r2SCAN on HSE06 geometries gives the Y_Hf-Mg_Hf complex in baddeleyite-type HfO₂ (charge 0, spin 1/2, about C1 symmetry, nucleus: Hf with 7 O at 2.09 to 2.26 Å, 3.1 Å from the atom with the most spin) (remark: the isotropic part lacks core polarization) a ¹⁷⁷Hf Fermi contact hyperfine interaction of -8.16 MHz and a dipolar ¹⁷⁷Hf hyperfine coupling constant T (A∥ = a_iso + 2T) of 0.31 MHz.
HSE06 on r2SCAN+rVV10 geometries predicts that Mn-doped rocksalt ZnO with 4.17% of the cation sites substituted (cell and ions relaxed to zero stress, single Zn₄₆Mn₂O₄₈ SQS cell) (remark: the same calculation in r2SCAN+rVV10 missed its lab check) has a ΔE vs. wurtzite (B4) of 253.3 meV per formula unit.
r2SCAN+rVV10 gives the reaction SiCl4(g) → SiCl3* + Cl* (dissociative adsorption) at neighbouring atoms of two dimers in one row (bare Si and bare Si) on otherwise hydrogen-terminated Si(001) 2x1 surface (surface cell area 2.36 nm²) (remark: not checked against measurements) a ΔE_ads before reaction (negative if bound) of -0.37 eV and an energy of reaction, from isolated reactants to product of -2.62 eV.
hybrid DFT (HSE06) gives V_O in amorphous In-Ga-O (In:Ga = 3:1 at. ratio) (over 28 sampled electron-trap-capable sites, EC − EF = 0 eV) (remark: a learned potential made the glass; not checked against measurements) a percentage of sites whose stable charge state is 0 of 11 %.
RPBE on r2SCAN+rVV10 geometries predicts that the short-circuited CoSi₂/o-Hf₀.₅Zr₀.₅O₂/CoSi₂ heterostructure (polar Pca2_1 phase, Si-terminated electrodes, all layers (001)-oriented) (8 cation planes thick, ordered alloy, fluorite-type CoSi2 strained to fit the film, abrupt single-domain model, polarization counted from cubic fluorite, with 1/2 O removed for each outermost cation at its top interface, polarized toward the top interface) (remark: not checked against measurements; the electrode is strained by up to 5.1%) has a top-interface n-type SBH change from its stoichiometric value of -0.19 eV.
LAK on r2SCAN geometries gives an O atom (bonded to 1 Ga and 2 Zn; 3.00 Å from the defect) at an O vacancy holding one H (charge +1; as H on metal; the missing O was bonded to 1 Ga and 2 Zn; nearest metals Ga at 1.7 Å, Zn at 2.0 Å, Zn at 2.1 Å, Ga at 3.0 Å and Zn at 3.4 Å) in amorphous Ga-Zn oxide (Ga:Zn = 1:2) (remark: such values missed their lab check; a learned potential made the glass) a NQCC C_Q for ¹⁷O of 3.62 MHz.
DFT (PBEsol) predicts that ZnInGaO₄ (R3m) (modeled as an ordered crystal) has an on-site force constant of In along the softest direction of 9.7 eV/Å².
r2SCAN ΔSCF on r2SCAN+rVV10 geometries predicts that an O atom (bonded to H and O; donating an H bond to O) of intact adsorbed H2O2 on hydroxyl-covered anatase TiO₂(001) with a terminal OH density of 4.7 × 10¹⁴ cm⁻² (surface coverage 0.78 nm⁻²) (remark: not checked against measurements; the real surface's full reconstruction is left out; less sure, as electrons probably drifted into a level that the hole pulls down) has an O 1s XPS chemical shift vs. O bonded to both H and O in the free H₂O₂ molecule of -1.54 eV and a core-hole screening contribution to the O 1s binding-energy shift relative to O bonded to H and O in gaseous H₂O₂ of -2.40 eV.
RPBE + harmonic transition-state theory on rescaled rev-vdW-DF2 geometries and vibrations gives inward diffusion of F at the Si-terminated TaSi2(10-12) surface (the most weakly bound atom of an adsorbed layer of 9.8 F atoms/nm² (10 per cell), with the others left on the surface, from its most stable site on the surface to that up to 2.15 Å deep) (remark: not checked against measurements; the layer reconstructs the surface, and other reconstructions may be lower; metastable, as a structure with a displaced host atom lies lower; a lower minimum on the outer side makes the barrier from there higher; the saddle leads to a state with another adatom moved) a log₁₀(k/s⁻¹) at 200 °C of -21.5, a log₁₀(k/s⁻¹) at 300 °C of -15.6 and a log₁₀(k/s⁻¹) at 400 °C of -11.3.
optB88-vdW//rev-vdW-DF2 predicts that a SiBr₃I surface species on C54-TiSi₂(131) with Si and Ti in the outermost layer (axis lengths a < b < c) (remark: the same calculation in rev-vdW-DF2 missed its lab check on binding energies; an adsorbate has partly split; some starts fell apart, so it may be short-lived) has a Gibbs free energy change on adsorption (harmonic) at 200 °C and 10 Pa of -1.29 eV, a Gibbs free energy change on adsorption (harmonic) at 300 °C and 10 Pa of -1.03 eV and a Gibbs free energy change on adsorption (harmonic) at 400 °C and 10 Pa of -0.78 eV.
LAK on r2SCAN geometries gives a Zn atom (neighbours O at 1.91, 2.23 and 2.26 Å; H at 1.73 Å; nearest metal Ga at 2.91 Å; 1.73 Å from the defect) at an O vacancy holding two H (charge 0; as two H on metals; the missing O was bonded to 1 In, 1 Ga and 1 Zn; nearest metals Zn at 2.1 Å, Ga at 2.2 Å, In at 2.6 Å, Ga at 2.8 Å and Zn at 3.1 Å) in amorphous In-Ga-Zn-O (In:Ga:Zn = 1:4:1) (remark: such values missed their lab check; a learned potential made the glass) a C_Q(⁶⁷Zn) of -35.2 MHz and an EFG asymmetry parameter η of 0.88.
DFT (r2SCAN) gives the P_In-O_P complex in InP (charge state +1) a q_Bader(P) for one atom 1.7 Å from the defect center of 0.06 e, a 3-atom average of the In net atomic charge (Bader) at 2.9 Å from the defect center of 1.02 e, a 3-atom average of the P net atomic charge (Bader) at 3.3 Å from the defect center of -0.59 e, a 5-atom average of the In net atomic charge (Bader) at 4.3 Å from the defect center of 0.82 e and a 3-atom average of the P net atomic charge (Bader) at 5.0 Å from the defect center of -0.82 e.